First-principles data

| crystal | system | method | remark | result |
|---|---|---|---|---|
| C interstitial near the Al<sub>2</sub>O<sub>3</sub>/4H-SiC(0001) interface | 2.8 Å into the amorphous Al2O3 from interface 1, the Si face, (0001), of 4H-SiC against Al2O3, bonded to 1 Al + 2 O at charge +2, bonded to 2 Al + 1 H + 1 O at charge -2, Fermi level at the VBM of 4H-SiC, against graphite | r2SCAN | one site in one model; its depth differs with its charge; not checked against measurements | formation energy (charge +2) 2.99 eV |
| the aqueous oxidation of the Si-H bond of SiH2(SiH3)-H (a cluster model of silicon) by H2O2 with F⁻ | 3 further explicit waters, etchant at 1 mol/L, its parts already together, multistep oxidation | DLPNO-CCSD(T)/CBS//B3LYP-D4 plus ωB97M-V/SMD solvation | this method missed its lab check; the change with temperature is unreliable | log10 of the Eyring rate per bond in s⁻¹ (80 °C, 1 mol/L of preassociated etchant) -5.9 |
| amorphous phase of In-Ga-Zn-O with 1:4:1 cation stoichiometry | O atom (neighbours Ga at 1.80 Å (which has 4 O), Ga at 1.81 Å (4 O), Ga at 2.03 Å (6 O)), sample 6, generated by quenching, no defect introduced | LAK ΔSCF on r²SCAN geometries | not checked against measurements; a learned potential made the glass | core-level O 1s binding-energy shift (relative to its element's mean in the defect-free film) -0.18 eV |
| N<sub>2</sub>O/Rh(111) with 1.9 acac nm⁻² preadsorbed | 1.57 nm² cell, acac: acetylacetonate | r²SCAN+rVV10//rev-vdW-DF2 | the same calculation in rev-vdW-DF2 missed its lab check on clean surfaces; the slab's lower magnetic state isn't used | adsorption energy (negative if bound) -0.82 eV |